Simulation summary

Ni14GaAl in P4/mmm by DFT-r2SCAN (remark: metallic, and in good metals electrons carry most of the heat) → Pugh's ratio B/G 2.12, speed of sound (longitudinal) 6.21 km/s, shear-wave speed c$_s$ 3.34 km/s, mean sound speed 3.73 km/s, θ$_{Debye}$ 503 K, theoretical minimum κ$_L$ 1.5 W/m·K
monoclinic Ga$_7$Al$_5$ in C2/m, monoclinic by DFT-r2SCAN → Bader volume averaged over Ga sites 18.5 Å³, Bader volume averaged over Al sites 14.6 Å³
monoclinic C$_7$H$_4$OCl$_2$ in P2$_1$, monoclinic by r2SCAN+rVV10 → energy above the ground-state hull 280 meV atom⁻¹, cohesive energy 5.07 eV per atom, mass per unit volume 1.72 g cm⁻³
triclinic Ba$_2$VO$_2$F$_5$ in P$\bar{1}$, triclinic by DFT-HSE06 → calculated direct band gap 5.11 eV, calculated E$_g$^SOC 5.11 eV
FrK2CrO4 in I-42m by DFT-HSE06 → calculated direct band gap 2.50 eV, calculated E$_g$^SOC 2.20 eV
orthorhombic FrYbCdTe$_3$ in Cmcm, orthorhombic by r2SCAN+rVV10 → cell volume per atom 37 Å3/atom
ThPt4Ge12 in Im-3 by DFT-r2SCAN → cell volume per atom 19 Å3/atom
orthorhombic NaCoNp$_2$O$_8$ in Cmmm, orthorhombic by DFT-r2SCAN → E$_f$ -2.4 eV per atom